Simulation summary

According to PBEsol, a Hf dopant on a Ti site (Hf_Ti) in a sheet of CdTiCl₆ (1/4 substitution) has an electron affinity χ of 5.72 eV.
According to HSE06@PBE, a sheet of Sn2S3Se in Pm (2 layers) has an electron affinity χ of 5.04 eV.
According to HSE06@PBE, the (11-20) surface of GaAlN2 in P3m1 (6.3 Å film) has an electron affinity χ of 3.32 eV.
At the rev-vdW-DF2 level, the (100) surface of Sr2ZrSnO6 in P4/mbm (5.8 Å film) shows an electron affinity χ of 3.08 eV.